First-principles data

MoWO$_6$ [P2$_1$/m], -3% [001] uniaxial strain by DFT (PBE) => volume 14.3 Å^3/atom
ZrSe2, sheet by DFT (PBEsol) => heat of formation -1.32 eV/atom